Calculated properties

* As DB (neighbors: 2 Ga, 1 In) with Cl added, close to the interface between Al2O3 and In0.5Ga0.5As(110), 1.0 Å inside In0.5Ga0.5As from its lower (110) interface with Al2O3 (interface 2): r2SCAN (remark: one site in one model; one charge is only metastable; a lower structure may be missing; the passivant doesn't stay bonded at the defect; the defect moves or rebonds away from this site; the same calculation in HSE06 missed its lab check) E(-1/-2) − EV, with EV of In0.5Ga0.5As 0.69 eV